DFT results

crystal; symmetry; method; result
TaWS2Se2; P-6m2; LDA+SOC; density of states within about 0.2 eV of the Fermi level 0.416 states/eV per atom
Sc3BAlN5; Cm; PET-OMAD-S (machine-learned potential); "shear modulus (Hill average) 100.1 GPa; Young's modulus (Hill average) 253.6 GPa; Poisson's ratio (Hill average) 0.266; longitudinal speed of sound in a polycrystal 8.965 km/s; transverse speed of sound in a polycrystal 5.061 km/s; elastic Debye temperature 770.1 K"